Calculated properties

r2SCAN+rVV10 predicts that LuAlTa2O8 in Cmmm has a harmonic average of the effective mass of holes over crystal directions of 2.975 m0.

HSE06 predicts that Ca6O8Ti in Fm-3m has a computed direct band gap of 5.197 eV.

HSEsol predicts that HfN4WZr2 in Pmm2 has a density of electronic states g(E) within roughly 0.2 eV on either side of the Fermi level of 0.272 states/eV per atom.

HSE06+D3 gives AlClSe in P-1 a maximum zone-centre phonon frequency ω_max of the modelled cell of 566.1 cm-1.